First-principles data

[r2SCAN+rVV10] glassy Ag23Sb23Te27Se27 (at.%) (remark: a learned potential made the glass; this method failed its lab check; its conductivities tend to be low): Allen–Feldman thermal conductivity κ_AF at T = 100 K = 0.162 W m-1 K-1, Allen–Feldman thermal conductivity κ_AF at T = 150 K = 0.170 W m-1 K-1, Allen–Feldman thermal conductivity κ_AF at T = 200 K = 0.173 W m-1 K-1, Allen–Feldman thermal conductivity κ_AF at T = 250 K = 0.175 W m-1 K-1, Allen–Feldman thermal conductivity κ_AF at T = 400 K = 0.176 W m-1 K-1, Allen–Feldman thermal conductivity κ_AF at T = 500 K = 0.176 W m-1 K-1
[r2SCAN+rVV10] glassy (Al2O3)0.351(SiO2)0.459(MgO)0.189 (remark: a learned potential made the glass): density = 2.831 g/cm^3, E = 111.033 GPa, mean number of nearest neighbours around a cation = 4.396, average bond distance = 1.787 Å, formation energy E_f = -3.091 eV atom⁻¹